Calculated properties

When tin substituting for aluminum ($\mathrm{Sn_{Al}}$) (next to 4 Rh and 4 Ru) in Al$_{5}$Rh$_{2}$Ru$_{3}$ (No. 12) (20% Sn doping) is calculated with DFT (PBEsol), the cell parameter a is 12.83 Å, the unit-cell edge length b is 4.274 Å, the c lattice constant is 5.248 Å, the average distance from the dopant site to its 8 nearest neighbors is 2.633 Å and the ΔV/V (per-atom volumes) is 4.861 %.

We ran DFT (PBEsol) on oxygen substituting for nitrogen ($\mathrm{O_{N}}$) (next to 4 Nb and 2 Ta) in NbTaN$_{2}$ (No. 25) (1/16 substitution) and found that its energy of substitution is -0.72 eV.

When a neutral Sr vacancy in SrTiO3 (Amm2) (30-atom cell, from the pure elements) is calculated with DFT (PBE), the formation energy E$_{f}$ is 8.42 eV.

When strontium substituting for barium ($\mathrm{Sr_{Ba}}$) in PtBaSi$_{3}$ (No. 107) (1/5 substitution) is calculated with DFT (PBEsol), the energy of substitution is -0.11 eV.

We ran DFT (PBE) on HfNb$_{2}$TaC$_{3}$ (No. 160) and found that its mean atomic volume is 12.9 Å^3/atom.

We ran MS2 on a (11$\bar{2}$0)-oriented film of titanium monoxide (thickness ≈ 8 Å) and found that its N(E) within ~0.2 eV of E$_{F}$ is 0.691 states/eV per atom.

We ran DFT (PBEsol) on a 2D form of hafnium trisulfide and found that its cell parameter a is 3.569 Å, its unit-cell edge length b is 5.031 Å and its height difference Δz between the highest and lowest atoms is 5.843 Å.

We ran hybrid DFT (HSE06) on a (100)-oriented film of BiMgK (roughly 7 angstroms thick, using the ordered phase's crystallographic axes, outermost potassium atoms replaced by mercury) and found that its computed E$_{gap}$ is 0.00 eV.

When an Al$_{2}$NP(10$\bar{1}$0) slab (No. 166) (4.5 Å thick layer) is calculated with DFT (PBEsol) (remark: doubtful), the N(E) within ~0.2 eV of E$_{F}$ is 0.202 states/eV per atom.

We ran DFT (PBEsol) on iron(III) tantalate (No. 14) (remark: not the ground state) and found that its N(E) within ~0.4 eV of E$_{F}$ is 0.434 states/eV per atom, its spin polarization around the Fermi energy is -50.41 % and its maximum local spin moment is 3.936 Bohr magnetons. Experimentally, FeTaO4 (P42/mnm) has an ordered moment of 2.96 μB (for Fe, 77 K).

We ran MACE-MPA-0 (machine-learned potential) on Zr$_{2}$GeSiO$_{8}$ (No. 82) and found that its E$_{form}$ is -2.94 eV atom⁻¹.

We ran MACE-MPA-0 (machine-learned potential) on a FeSr$_{2}$O$_{3}$Cl(100) slab (No. 129) (3.9 Å thick layer) (remark: not the ground state) and found that its surface formation energy is 0.65 J/m2.

When a (010)-oriented film of MoTa (parent-cubic {110} orientation, with a thickness of about 14 Å) is calculated with DFT (PBE), the electron work function is 4.74 eV.

When Al substituting for Hg in a sheet of HgSO4 (1 in 4) is calculated with HSE06@PBE (remark: doubtful), the electron affinity is 5.60 eV.

When a neutral aluminum antisite on the carbon site ($\mathrm{Al_{C}}$) (6-fold site) in rhombohedral aluminum carbide (biaxially strained by -1.5% in the (0001) plane, supercell of 28 atoms, carbon-rich) is calculated with vdW-DF-cx (remark: doubtful: it includes the strain energy of another functional's geometry), the formation energy E$_{f}$ is 5.96 eV.

When F substituting for O (site 2 of 3) in Pb2ZrTiO6 (I4mm) (8.33% F) is calculated with DFT (PBEsol) (remark: doubtful), the total magnetic moment per cell is 0.500 Bohr magnetons and the maximum local spin moment is 0.159 Bohr magnetons.